Simulation summary

The band of the O-H stretch of OH bonded to Zn (one mode per cell) at the reacting site before the step Zn-O-H* + HfCl4 → Zn-O-HfCl3* + HCl (earlier: ZnMe2 binds at O-H and loses Me as CH4, then H2O replaces the grafted group's Me with OH, releasing CH4) on α-cristobalite SiO2(101) with 4.9 single silanols per nm² (1.6 nm² cell) was studied in r2SCAN+rVV10 (remark: such values missed their lab check in r2SCAN+rVV10), where its vibrational frequency in the harmonic approximation equals 3827 cm^-1, its Morse-corrected vibrational frequency equals 3640 cm^-1 and its harmonic wavenumber ν̃ of the deuterated analogue (D instead of H) equals 2786 cm^-1.